Computed values

B4 zinc oxide, complex formed by copper substituting for zinc and a zinc vacancy, charge -2, spin 1/2, about Cs symmetry, nucleus: Zn with 4 O at 1.94 to 1.97 Å, 3.29 Å from the atom with the most spin
functional: r²SCAN on HSE06 geometries
remark: the isotropic part lacks core polarization
isotropic hyperfine coupling constant of ⁶⁷Zn: -1.82 MHz
axial hyperfine parameter b(⁶⁷Zn) (where A∥ = a + 2b): 0.21 MHz